| Compound | Symmetry | Case | Functional | Remark | Result |
|---|---|---|---|---|---|
| Ta2Nb2Cr3 | P3m1 | - | DFT (r2SCAN) | - | density of states within about 0.4 eV of the Fermi level 0.839 states/eV per atom; energy of mixing from Ta4Cr3 and Nb4Cr3 in the P6/mmm structure 1.893 meV/atom |
| orthorhombic AuGa | Pnma | - | hybrid DFT (HSE06) | doubtful: it relaxed to a cell whose proportions differ from the given one's by over 8% | density of states within about 0.4 eV of the Fermi level 0.219 states/eV per atom |
| K2HOBr | P21/m | (100) surface, 19.0 Å film | hybrid DFT (HSE06) | - | calculated smallest direct gap 4.792 eV |
| monoclinic In3BAs2Sb2(0 1 0) surface | Cm | film thickness 4.2 Å | hybrid DFT (HSE06) | - | ionization energy 5.33 eV |
| tetragonal ordered K0.2Na0.8I | I4/mmm | - | DFT-PBEsol | - | lowest optical phonon at the zone centre (negative if imaginary) 21.86 cm⁻¹ |
| YTaN2O | Pnma | (100) surface, 5.7 Å film | DFT (r2SCAN) | - | ionization energy 4.87 eV |
| MnSbSe2Br | Pnma | (001) surface, 12.7 Å film | HISS | not the ground state | net moment 1.00 μB/atom |
| orthorhombic ordered W0.5Mo0.5Se0.5Te1.5 | Pmn2_1 | free-standing 2D crystal, thickness 1 layer | DFT (LDA) | doubtful: it includes the strain energy of another functional's geometry | energy of formation -0.26 eV/atom |
| orthorhombic HfPdSi2 | Pmc2_1 | - | DFT-PBEsol | - | volume 15.8 Å³/atom |
| rhombohedral Zr6AlO(11-20) surface | R-3 | film thickness 12.5 Å | r2SCAN+SOC | - | density of states within about 0.2 eV of the Fermi level 0.978 states/eV per atom |
| MgYHgTl | F-43m | (110) surface, 10.2 Å film | hybrid DFT (HSE06) | - | work function 3.96 eV |
| HfZr3Co4Ni4In4 | P-43m | - | r2SCAN+rVV10 | doubtful: it includes the strain energy of another functional's geometry | energy of formation -0.40 eV/atom |
| triclinic AuGaTe2 | P1 | Bi-for-Te substitution (Bi_Te) (site 1 of 4), 1-in-12 replacement | optPBE-vdW | - | substitution energy 0.48 eV |
| chalcostibite CuSbS2 | Pnma | Ti substituting for Cu, 12.5% Ti | hybrid DFT (HSE06) | doubtful: the moment doesn't fit the electron count, so bands are partly filled on this k-mesh | calculated gap between filled and empty levels 0.000 eV; net spin moment of the cell 0.500 μB; largest spin moment on one atom 0.561 μB |
| trigonal MoSiGe | P3_212 | - | RPA@r2SCAN | - | energy of mixing from MoSi2 and MoGe2 in the P6222 structure 18.92 meV/atom |
| hexagonal ScPdSi(11-20) surface | P-6m2 | film thickness 4.2 Å | hybrid DFT (HSE06) | - | density of states within about 0.2 eV of the Fermi level 0.430 states/eV per atom |
| Nb2MoRu4Ag | P4/mmm | neutral Ru-on-Ag antisite, 32-atom cell | GAM | - | density of states within about 0.4 eV of the Fermi level 0.943 states/eV per atom |
| tetragonal V2Al3 | P4/m | - | OFR2 | doubtful: it includes the strain energy of another functional's geometry | energy of formation -0.24 eV/atom |
| Mg5Rh4In | P4/mmm | - | hybrid DFT (HSE06) | doubtful: it includes the strain energy of another functional's geometry | energy of formation -0.54 eV/atom |
| monoclinic Na5SbO5 | C2/m | - | N12 | - | energy of formation -1.50 eV/atom |
| cubic SrPd4In | F-43m | Au-for-Pd substitution (Au_Pd), 1-in-16 replacement | DFT (LDA) | - | density of states within about 0.4 eV of the Fermi level 0.454 states/eV per atom |
| tetragonal Ca2Au4Zn3Sn | P-4m2 | neutral missing Zn atom (v_Zn) (8-fold site), 30-site supercell, all Δμ = 0 relative to the elemental phases | DFT (r2SCAN) | - | defect formation energy 0.70 eV |
| orthorhombic Co3Si(0 1 0) surface | Cmcm | film thickness 11.0 Å | hybrid DFT (HSE06) | doubtful: the cells may be in different spin or electronic states, so their differences needn't come from the stated change | density of states within about 0.2 eV of the Fermi level 0.154 states/eV per atom; spin polarisation near the Fermi level 43.37 %; largest spin moment on one atom 1.883 μB |
| orthorhombic Pd4NiCuSn2 | Pmmm | - | DFT-PBEsol | - | density of states within about 0.4 eV of the Fermi level 0.389 states/eV per atom |
| rhombohedral RhPtCu2(11-20) surface | R3m | film thickness 5.3 Å | PET-OMAD-S (machine-learned potential) | - | surface energy 2.23 J/m2 |
| tetragonal PbTe3 | P4/mmm | - | SG4 | - | density of states within about 0.4 eV of the Fermi level 0.444 states/eV per atom |
| trigonal Li2UN2(11-20) surface | P-3m1 | film thickness 6.9 Å | mBEEF | - | density of states within about 0.2 eV of the Fermi level 0.428 states/eV per atom; spin polarisation near the Fermi level 98.57 %; largest spin moment on one atom 1.929 μB |
| tetragonal ZrVN2 | I4_1/amd | Co-for-vanadium substitution (Co_V), 1-in-8 replacement | DFT-PBEsol | not the ground state; doubtful | substitution energy 2.19 eV |
| orthorhombic SrLaAuSTe2(0 1 0) surface | Cmcm | film thickness 14.4 Å | hybrid DFT (HSE06) | - | surface energy 0.53 J/m2 |
| orthorhombic SrGa2Al(0 0 1) surface | Pnma | film thickness 11.4 Å | r2SCAN+D3(BJ) | - | work function 3.49 eV |
| hexagonal Pd3Cd | P6_3/mmc | - | PET-MAD-S 1.6 (machine-learned potential) | - | elastic constant C44 39.81 GPa; Poisson's ratio (Hill average) 0.372; longitudinal speed of sound in a polycrystal 4.171 km/s; transverse speed of sound in a polycrystal 1.881 km/s; elastic Debye temperature 251.2 K |
| hexagonal Ba4Ta2O9 | P6_3/m | Bi-for-Ta substitution (Bi_Ta), 1-in-4 replacement | r2SCAN0 | - | calculated widest gap near the Fermi level 5.048 eV; calculated gap between filled and empty levels 5.048 eV |